DFT results

At the HISS level, the Ni-Ag-Cu compound NiAgCu3 (space group Cm, no. 8) shows a net magnetic moment of 0.19 μB per atom.
At the HSE06 level, a (010)-oriented surface of Mn-Fe-Co compound MnFe3Co (space group Imm2, no. 44) (slab thickness = 5.2 Å) (remark: doubtful: the result may owe much to the strain of another method's geometry) shows a net magnetic moment of 2.91 μB per atom.